First-principles data

Compound	Case	Method	Remark	Result
polar-face SiO₂/4H-SiC structure with one Si atom near the interface replaced by La	0.9 Å into the 4H-SiC from interface 2, the C face, (000-1), of 4H-SiC against SiO2, at a site bonded to 4 C	HSE06	one site in one model; includes a wider rearrangement of the stack	Fermi level above the amorphous SiO₂ VBM at which charge states 0 and -1 have equal formation energy 4.20 eV; (0/-1) charge transition level below the CBM of amorphous SiO₂ 3.27 eV
an Al vacancy near the interface of SiO2 on the polar faces of Al0.25Ga0.75N	5.9 Å into the Al0.25Ga0.75N from interface 1, the metal face, (0001), of Al0.25Ga0.75N against SiO2, at a site bonded to 4 N	HSE06	one site in one model; not converged with the cell's size; an unsure charge correction; this method missed its lab check	Fermi level above the amorphous SiO₂ VBM at which charge states -2 and -3 have equal formation energy 3.04 eV; (-2/-3) charge transition level below the CBM of amorphous SiO₂ 4.43 eV
V_Ge near the SiO₂/Si₀.₂₅Ge₀.₇₅(001) interface (Si₀.₂₅Ge₀.₇₅ strain-relaxed)	2.1 Å into the Si0.25Ge0.75 from interface 2, at a site bonded to 2 Ge + 2 Si	HSE06	one site in one model; the carrier is trapped on other atoms nearby; not converged with the cell's size; this method missed its lab check	Fermi level above the amorphous SiO₂ VBM at which charge states -1 and -2 have equal formation energy 4.92 eV; (-1/-2) charge transition level below the CBM of amorphous SiO₂ 2.55 eV
N_O near the SiO₂/GaN polar-face interfaces	2.3 Å into the amorphous SiO2 from interface 1, the Ga face, (0001), of GaN against SiO2, at a site bonded to 2 Si	HSE06	one site in one model; this method missed its lab check	Fermi level above the amorphous SiO₂ VBM at which charge states 0 and -1 have equal formation energy 2.99 eV; (0/-1) charge transition level below the CBM of amorphous SiO₂ 4.48 eV
O vacancy in the near-interface region of amorphous SiO₂ on a single MoS₂ layer	3.2 Å into the amorphous SiO2 from interface 2, at a site bonded to 2 Si	HSE06+D3(BJ)	one site in one model; one charge is only metastable; not converged with the cell's size; this method missed its lab check	Fermi level above the amorphous SiO₂ VBM at which charge states +2 and 0 have equal formation energy 2.18 eV; (+2/0) charge transition level below the CBM of amorphous SiO₂ 5.29 eV